formula & space group & system & functional & remark & electron effective mass m* [m_e] & measured \\
\hline
Zn$_2$SnO$_4$ & No. 55 & - & LAK & - & 0.23 & Zn2SnO4 (Fd-3m): electron mass = 0.23 m_e \\
HfSnGe$_2$O$_8$ & No. 8 & - & DFT (r2SCAN) & - & 0.35 & - \\
Ge$_3$SiO$_8$ & No. 12 & -2.4% uniaxial strain along [001], other dimensions held & GLLB-SC & - & 0.35 & - \\
4H-SiC & P63mc & -2.4% biaxial strain in the (0001) plane & DFT-LDA & - & 0.35 & unstrained SiC (4H, P63mc): electron mass = 0.36 m_e (300 K) \\
ZrI$_4$ & No. 215 & +1% biaxial strain in the (001) plane & rev-vdW-DF2 & doubtful & 1.84 & - \\
Bi6SSe4Te4 & - & sheet & DFT-LDA & - & 0.09 & - \\
MgAl$_2$SiO$_6$ & No. 187 & - & DFT (PBE) & - & 0.38 & - \\
BaTeF6 & Fdd2 & +2% uniaxial strain along [010], other dimensions held & optB88-vdW & doubtful & 3.87 & - \\
Ba$_2$ZrTiO$_6$ & No. 123 & - & PBE+U & doubtful & 0.80 & - \\
SnGeS2 & Pmn21 & - & DFT-LDA & doubtful: the k-points may have missed a band edge, or a crossing of bands & 0.24 & - \\
MoPO5 & #85 & - & DFT (PBEsol) & doubtful & 1.32 & - \\
BaTiO$_2$S & No. 6 & -1.6% uniaxial strain along [010] & DFT (PBE) & doubtful & 1.12 & - \\